First-principles data

A neutral Ge vacancy (site 2 of 2) in Ge3Si13 (C2) (48-atom cell) was studied in DFT-PBEsol, where its calculated HOMO-LUMO gap equals 0.000 eV.